Computed values

Formula & Symmetry & Functional & Bulk modulus K [GPa] & observed \\
\hline
Mo3Nb2Ta & Cmmm, no. 65 & MACE-MPA-0 (machine-learned potential) & 261 & - \\
ordered Cd0.25Hg0.25Zn0.5Te0.25Se0.75 & Cm, no. 8 & PBE0 & 53 & - \\
NiYSi & P4/nmm, no. 129 & DFT-PBEsol & 106 & - \\
Sr3YSi4 & Cm & PET-OMAD-S (machine-learned potential) & 51 & - \\
RuFe3Sc4 & Im-3m, no. 229 & MACE-MPA-0 (machine-learned potential) & 119 & - \\
Ni3FeMn4 & Fmm2, no. 42 & MEAM (force field) & 156 & - \\
WLuN3 & Ama2, no. 40 & PET-OMAD-S (machine-learned potential) & 112 & - \\
InCaN & P4/nmm, no. 129 & DFT-PBEsol & 77 & - \\
Mg2GaGe & Amm2 & PET-MAD-S 1.6 (machine-learned potential) & 57 & - \\
In3Ti4 & P6/mmm, no. 191 & DFT-PBEsol & 108 & - \\
HfAgGa & Amm2 & DFT-PBEsol & 131 & - \\
Ba2SrNSb & P4/mmm & DFT-PBEsol & 44 & - \\
CaPd2As2 & I4/mmm & DFT-PBEsol & 101 & - \\
AuLi5O2Te & P4/mmm, no. 123 & PET-OMAD-S (machine-learned potential) & 47 & - \\
Cu7Te & Fm-3m, no. 225 & GFN1-xTB (tight binding) & 98 & - \\
Al4NiCuTa4 & Amm2, no. 38 & PET-OMat-S (machine-learned potential) & 159 & - \\
SrAgLiSi2 & I-4m2 & DFT-HSE06 & 55 & - \\
Ca3ZnO4 & Cmmm & optB88-vdW & 124 & - \\
rocksalt BaTe & - & DFT-PBEsol & 32 & bulk modulus 30.5 GPa (NaCl type, mean cation polyhedral modulus, equals crystal's by symmetry) \\
Li2TeBr6 & R-3, no. 148 & DFT (LDA) & 28 & - \\
Co4CuTa & F-43m, no. 216 & DFT-PBEsol & 243 & - \\
Al2Zn2CaSe6 & P1, no. 1 & DFT-PBEsol & 36 & - \\
ordered ZnSe0.2Te0.8 & R-3m, no. 166 & DFT-PBEsol & 67 & - \\
GaAuYMg & F-43m, no. 216 & DFT-PBEsol & 81 & - \\